{"formula": "Cu6AlSn", "sg": "P-6m2", "xc": "DFT (PBEsol)", "volume [Å³/atom]": 12.9}